Simulation summary

## cubic ZnS(110)/orthorhombic CaSnO$_{3}$(010) interface
r2SCAN+rVV10 results
W$_{sep}$: 1.12 J/m^2
shortest nearest-neighbour distance across the interface: 1.99 Å
interfacial dipole energy: 0.754 eV

## GaSb(110)/LaOS(201) interface
r2SCAN+rVV10 results
W$_{sep}$: 0.703 J/m^2
shortest nearest-neighbour distance across the interface: 1.88 Å
interfacial dipole energy: 1.30 eV

## SrHfO$_{3}$(010)/orthorhombic perovskite BaTiO$_{3}$(100) interface
r2SCAN+rVV10 results
W$_{sep}$: 3.10 J/m^2
shortest nearest-neighbour distance across the interface: 1.92 Å
interfacial dipole energy: -2.79 eV

## Co$_{2}$MnSn(100)/NaBr(100) interface
r2SCAN+rVV10 results
remark: this method failed a lab check: work of separation
W$_{sep}$: 0.541 J/m^2

## HoTl(110)/SrO(100) interface, coincidence cell 2
r2SCAN+rVV10 results
remark: this method failed a lab check: work of separation
W$_{sep}$: 1.15 J/m^2

## ZnWO$_{4}$(010)/ScNbO$_{4}$(010) interface
r2SCAN+rVV10 results
W$_{sep}$: 1.79 J/m^2
shortest nearest-neighbour distance across the interface: 2.11 Å
interfacial dipole energy: 0.157 eV

## ThO$_{2}$(110)/CdTe(110) interface
r2SCAN+rVV10 results
W$_{sep}$: 0.413 J/m^2
shortest nearest-neighbour distance across the interface: 2.15 Å
interfacial dipole energy: -1.12 eV

## CaS(100)/AlAs(100) interface
r2SCAN+rVV10 results
W$_{sep}$: 0.946 J/m^2
shortest nearest-neighbour distance across the interface: 2.38 Å
interfacial dipole energy: -1.97 eV

## AuZn(111)/hexagonal BN(0001) interface
r2SCAN+rVV10 results
remark: this method failed a lab check: work of separation
W$_{sep}$: 0.505 J/m^2

## Fm-3m CaO(100) on P21/c Ag2SiS3(001)
r2SCAN+rVV10 results
W$_{sep}$: 0.602 J/m^2
shortest nearest-neighbour distance across the interface: 2.26 Å
interfacial dipole energy: -1.11 eV

## Fm-3m SnF3(100) on Pm-3m SrTiO3(100)
r2SCAN+rVV10 results
W$_{sep}$: 0.999 J/m^2
shortest nearest-neighbour distance across the interface: 1.98 Å
interfacial dipole energy: 1.81 eV

## CoPt(001)/t-ZrO$_{2}$(001) interface, coincidence cell 2
r2SCAN+rVV10 results
remark: this method failed a lab check: work of separation
W$_{sep}$: 1.95 J/m^2

## Pt(100)/ScAs(100) interface
r2SCAN+rVV10 results
W$_{sep}$: 3.36 J/m^2
shortest nearest-neighbour distance across the interface: 2.67 Å
work function of Pt minus that of ScAs: 1.50 eV

## Fm-3m PbF2(110) on I-42d ZnSnAs2(110)
r2SCAN+rVV10 results
W$_{sep}$: 0.727 J/m^2
shortest nearest-neighbour distance across the interface: 2.01 Å
interfacial dipole energy: -1.20 eV

## α-W(110)/Ni$_{2}$Si(100) interface
r2SCAN+rVV10 results
W$_{sep}$: 4.83 J/m^2
shortest nearest-neighbour distance across the interface: 2.37 Å
work function of W minus that of Ni$_{2}$Si: 0.418 eV

## Rh(001)/LaGaO$_{3}$(120) interface
r2SCAN+rVV10 results
remark: this method failed a lab check: a work of adhesion's change between two substrates
W$_{sep}$: 1.79 J/m^2
interfacial work of adhesion (bounded above by 2γ of the metal): 1.79 J/m^2
Young's contact angle: 115 degrees

## Fm-3m Na2Se(111) on Fm-3m Mg2Sn(111)
r2SCAN+rVV10 results
W$_{sep}$: 0.876 J/m^2
shortest nearest-neighbour distance across the interface: 2.69 Å
interfacial dipole energy: -1.65 eV

## I4/mmm In(101) on Fm-3m HgF2(111)
r2SCAN+rVV10 results
remark: this method failed a lab check: work of separation
W$_{sep}$: 1.92 J/m^2

## KF(100)/BiGaO$_{3}$(001) interface
r2SCAN+rVV10 results
W$_{sep}$: 0.490 J/m^2
shortest nearest-neighbour distance across the interface: 2.61 Å
interfacial dipole energy: -1.69 eV

## F-43m GaAs(110) on Fm-3m Li2S(110)
r2SCAN+rVV10 results
W$_{sep}$: 1.12 J/m^2
shortest nearest-neighbour distance across the interface: 2.46 Å
interfacial dipole energy: 1.35 eV

## Cd(10$\bar{1}$1)/AlSb(110) interface
r2SCAN+rVV10 results
remark: this method failed a lab check: work of separation
W$_{sep}$: 1.01 J/m^2

## Y$_{5}$Si$_{3}$(10$\bar{1}$0)/PdCoO$_{2}$(01$\bar{1}$2) interface, coincidence cell 3
r2SCAN+rVV10 results
W$_{sep}$: 3.28 J/m^2
shortest nearest-neighbour distance across the interface: 2.14 Å
work function of Y$_{5}$Si$_{3}$ minus that of PdCoO$_{2}$: -2.10 eV

## Fe(110)/BeTe(110) interface
r2SCAN+rVV10 results
remark: this method failed a lab check: work of separation
W$_{sep}$: 1.96 J/m^2

## Mo(110)/ScPO$_{4}$(110) interface
r2SCAN+rVV10 results
remark: this method failed a lab check: work of separation
W$_{sep}$: 1.34 J/m^2